DFT results

## the reaction NH3* + O* → NH2* + OH* on Rh(211)
optB88-vdW//rev-vdW-DF2 results
remark: the same calculation in rev-vdW-DF2 missed its lab check; a lower minimum lies just before the saddle
barrier height from the separately adsorbed reactants: 0.73 eV

## amorphous indium gallium zinc oxide with an atomic ratio of In:Ga:Zn = 1:1:4, O atom (bonded to 1 In, 1 Ga and 1 Zn; 3.95 Å from the defect) at interstitial H (charge -1; as a hydroxyl; nearest metals In at 2.4 Å, Zn at 2.5 Å, In at 2.6 Å, Zn at 2.6 Å and Ga at 3.5 Å)
r²SCAN results
remark: such values missed their lab check; a learned potential made the glass; it may ionize in a larger cell; metals trap two of the electrons, and in HSE06 such forms are almost never as stable as charge +1
C_Q (e²qQ/h) of ¹⁷O: 4.36 MHz
electric field gradient asymmetry parameter: 0.46